Simulation summary

According to MS-PBEl, Al6NbTa (P4/mmm) (superlattice period 1 + 1) has a formation energy per atom of -0.38 eV atom⁻¹.
According to LAK, Ge2Mo3W3 (R32) (superlattice period 1 + 1) has a formation energy per atom of 0.03 eV atom⁻¹.